DFT results

| Formula | Space group | Case | Method | Result |
|---|---|---|---|---|
| Ti4WB2HTe | I4/mcm | (001) surface | r²SCAN | E_vac − EF 3.73 eV |
| CsY3S4 | R-3m | (0001) surface, another cut | r2SCAN+rVV10 | specific surface energy 0.82 J m⁻² |